First-principles data

bare Ru(0001) slab, reaction Ru(C6H6)(chd) → Ru(chd)* + C6H6* (Ru(C6H6)(chd) = (benzene)(1,3-cyclohexadiene)ruthenium), 10 Pa gas pressure, 1.01 nm² cell
functional: transition-state theory on optB88-vdW//r2SCAN+rVV10
remark: r2SCAN+rVV10 missed its lab check on sticking probabilities; a higher saddle may lie on the way; crowded by its periodic images; the adsorbed molecule has a nearly broken bond; the saddle covers only part of the step; with estimated vibrations
log10 of the rate constant of the reaction from the adsorbed state in s⁻¹ (250 °C): 5.5